DFT results

1. Mg2HgS3 (#43), sulfur on the mercury site, optimal growth conditions for forming the defect: r²SCAN with HSE06 band edges (remark: further charges may be stable) formation energy with the Fermi level at midgap 1.93 eV
2. Co3Cr4(PO4)6 (#2), (010) slab, outermost layer O (out of CrO3), subsurface CrO2 (out of CrO3) and P: r²SCAN+U outward displacement of the outermost O atoms relative to the slab centre -0.16 Å
3. Cu0.75Ag0.25InSe2 (#122), substitutionally disordered alloy: r²SCAN+rVV10 enthalpy of mixing 4.0 meV atom⁻¹, regular-solution coefficient of the mixing energy 0.086 eV per shared site, theoretical density 5.77 g/cc, volume in excess of the Vegard's law prediction -0.1 %
4. Sr2CuGaO3S (P4/nmm), Cu vacancy: r²SCAN with HSE06 band edges (0/1-) defect level above the top of the valence band 0.10 eV, (0/1-) defect level below the bottom of the conduction band 1.96 eV
5. InGa2Te3 (C2/m), Br on Te's site, site 4i at 0.47 0 0.68: r²SCAN+rVV10 with HSE06 band edges (1+/1-) defect level above the top of the valence band 0.92 eV, (1+/1-) defect level below the bottom of the conduction band 0.69 eV
6. Mg2PtZn3 (#166), (10-11) slab, outermost layer half a layer of Zn, subsurface Mg: DFT (r2SCAN) outward displacement of the outermost Zn atoms relative to the slab centre -0.06 Å
7. ScInS2 (#166), sulfur vacancy, optimal growth conditions for forming the defect: r²SCAN with HSE06 band edges formation energy (charge +2, Fermi level at VBM) 0.99 eV, formation energy (charge 0, Fermi level at VBM) 2.17 eV
8. Ti6Sn2O (P-3m1), dilute Co solute: DFT (r2SCAN) (remark: it replaces Ti; with a chemical potential of -0.43 eV for the replaced atom) solution energy E_sol (elemental solute reference) 0.53 eV
9. HoRuSi (#62), (100) slab, outermost layer Ho, subsurface Ru: DFT (r2SCAN) outward displacement of the outermost Ho atoms relative to the slab centre -0.17 Å
10. CuAu2F8 (#14), (011) slab, outermost layer F, subsurface F, Au and F, from the bulk band edges: hybrid DFT (HSE06) electron affinity χ 6.36 eV
11. CsB9H14 (P-1), (100) surface, ending in H (out of BH) over 2 H (out of B2H5), half a plane of H, half a plane of H, B2H3 (out of B2H5), B, B (out of BH) and BH, from the bulk band edges: hybrid DFT (HSE06) valence band maximum below the vacuum level 6.45 eV
12. Ba3Al4O9 (#2), hydrogen interstitial, optimal growth conditions for forming the defect: r²SCAN with HSE06 band edges formation energy (charge +1, Fermi level at VBM) -1.96 eV, formation energy (charge -1, Fermi level at VBM) 5.17 eV
13. KCuNpS3 (#63), (010) slab, outermost layer K, subsurface 2 S: DFT (r2SCAN) surface energy γ 0.44 J m⁻²
14. monoclinic HfO2 (P21/c), Y on Hf's site next to a vacancy of O: PBE0 (remark: at or just beyond a band edge in HSE06) (2-/3-) defect level above the top of the valence band 6.21 eV, (2-/3-) defect level below the bottom of the conduction band 0.24 eV
15. Y0.25Lu0.75NiO3 (#14), substitutionally disordered alloy: r²SCAN+U enthalpy of mixing 1.2 meV atom⁻¹, regular-solution coefficient of the mixing energy 0.033 eV per shared site, net spin magnetization 0.20 μ_B/atom, theoretical density 8.33 g/cc, volume in excess of the Vegard's law prediction 0.0 %
16. CuMnTeO6 (#102), (110) slab, outermost layer 3 O, subsurface Cu2Mn2Te2O6: DFT (r2SCAN) isotropic surface stress f (tensile positive) 2.0 N/m
17. BaZn3V2O8(OH)2 (#166), aluminum on the zinc site: r²SCAN with HSE06 band edges (remark: further charges may be stable; By its imaginary polar vibration the perfect crystal would distort at 0 K, and these numbers are for the undistorted form) zero-phonon line for hole capture in charge state 0 3.48 eV, E_rel (h⁺ capture at q = 0) 1.10 eV, mean phonon energy ħω for hole capture at q = 0 90 meV, lower-bound estimate of the Huang–Rhys parameter S for hole trapping in charge state 0 12.3, ΔE_b (classical, nonradiative hole capture, q = 0) 1.28 eV, luminescence band maximum for radiative capture of a hole by the defect with charge 0 2.38 eV
18. C10H8Br4CdN2 (#14), (001) slab, outermost layer H, subsurface H: r²SCAN+rVV10 outward displacement of the outermost H atoms relative to the slab centre 0.12 Å
19. Cu2AlBSe4 (#82), (110) slab, outermost layer Se, subsurface CuAl, from the bulk band edges: DFT (r2SCAN) valence band maximum below the vacuum level 5.22 eV
20. triclinic CaGe2O5, germanium on the calcium site, optimal growth conditions for forming the defect: r²SCAN with HSE06 band edges (remark: further charges may be stable) formation energy (charge +2, Fermi level at VBM) -2.72 eV, formation energy (charge +1, Fermi level at VBM) -0.62 eV, formation energy (charge 0, Fermi level at VBM) 1.19 eV
21. CaZrV2O8 (#119), calcium on the zirconium site: r²SCAN with HSE06 band edges (remark: further charges may be stable) (1-/2-) defect level above the top of the valence band 1.12 eV, (1-/2-) defect level below the bottom of the conduction band 2.86 eV
22. Cu3Ga3SiSe8 (#81), nitrogen on the selenium site, 4h position, fractional coordinates 0.25, 0.25, 0.39: r²SCAN with HSE06 band edges (remark: further charges may be stable) 0–0 transition energy for electron capture starting from charge state 0 1.60 eV, lattice reorganization energy λ (e⁻ capture, initial q = 0) 0.14 eV, mean energy of the phonons coupled to electron capture by a center of charge 0 58 meV, classical NMP barrier (e⁻ capture, initial charge state 0) 3.86 eV, peak emission energy E_em for electron capture at charge 0 (if radiative) 1.46 eV, 300 K emission peak width (FWHM) for capture of a CBM electron by the 0 charge state 0.23 eV
23. CuCd2GaTe4 (I-42m), (101) surface, ending in half a plane of Cu over Te: r²SCAN+rVV10 isotropic surface stress f (tensile positive) 0.0 N/m
24. Ag2ZnSiTe4 (I-4), Si vacancy: hybrid DFT (HSE06) (remark: further charges may be stable) (2+/0) defect level above the top of the valence band 0.42 eV, (2+/0) defect level below the bottom of the conduction band 1.14 eV, (0/2-) defect level above the top of the valence band 0.76 eV, (0/2-) defect level below the bottom of the conduction band 0.80 eV, (2-/3-) defect level above the top of the valence band 1.14 eV, (2-/3-) defect level below the bottom of the conduction band 0.42 eV